First-principles data

Mg2TiGeN4 (Pmn21) / r²SCAN / DOS effective mass m<sub>d</sub>* of the conduction band: 1.6 m0 / 300 K effective density of conduction-band states N<sub>C</sub>: 5.3e+19 per cm³ / energy separation between the two lowest conduction bands: 0.39 eV / m<sub>h</sub>*: 1.7 m0 / hole DOS mass m<sub>dh</sub>: 2.8 m0 / hole effective density of states (Nv) at room temperature: 1.1e+20 per cm³
Ba<sub>2</sub>CuMgMo<sub>2</sub>F<sub>14</sub> (C2/c) / r2SCAN+U / DOS effective mass m<sub>d</sub>* of the conduction band: 19 m0 / 300 K effective density of conduction-band states N<sub>C</sub>: 2.1e+21 per cm³ / energy offset of the next same-spin conduction band: 0.00 eV / separation between E<sub>c</sub>↑ and E<sub>c</sub>↓: 3.56 eV / hole DOS mass m<sub>dh</sub>: 14 m0 / hole effective density of states (Nv) at room temperature: 1.3e+21 per cm³
AgCu<sub>4</sub>F<sub>7</sub> (Imm2) / r²SCAN / DOS effective mass m<sub>d</sub>* of the conduction band: 12 m0 / 300 K effective density of conduction-band states N<sub>C</sub>: 9.9e+20 per cm³ / energy offset of the next same-spin conduction band: 0.00 eV / m<sub>h</sub>*: 6.3 m0 / hole DOS mass m<sub>dh</sub>: 7.3 m0 / hole effective density of states (Nv) at room temperature: 5e+20 per cm³
RbTlPbO<sub>3</sub> (P2<sub>1</sub>/m) / r²SCAN / DOS effective mass m<sub>d</sub>* of the conduction band: 0.61 m0 / 300 K effective density of conduction-band states N<sub>C</sub>: 1.2e+19 per cm³ / energy separation between the two lowest conduction bands: 1.05 eV / m<sub>h</sub>*: 2.5 m0 / hole DOS mass m<sub>dh</sub>: 5.3 m0 / hole effective density of states (Nv) at room temperature: 3.1e+20 per cm³